Task: estimate the HSE06 hybrid DFT result for Hf3Ga5 in #47.
Answer: volume 18 Å³/atom

Q: What does r2SCAN meta-GGA give for Pd2PtSn in #123 ((001) biaxial strain, ε = -3%) (remark: doubtful: the average over energy may be far from the value at the Fermi level itself, and can even change the other way)?
A: The density of states within about 0.2 eV of the Fermi level is 0.250 states/eV per atom.

Q: What does DFT (PBEsol) give for In5GaN5As in #156?
A: The energy of formation is 0.0 eV/atom.

Task: estimate the PET-OMat-S (machine-learned potential) result for MgCu4Al in #216.
Answer: longitudinal speed of sound in a polycrystal 5.317 km/s, transverse speed of sound in a polycrystal 2.786 km/s and elastic Debye temperature 387.4 K